Computed values

compound, functional, N(E) within ~0.2 eV of EF [states/eV per atom]
rock-salt yttrium monophosphide, WC, 0.111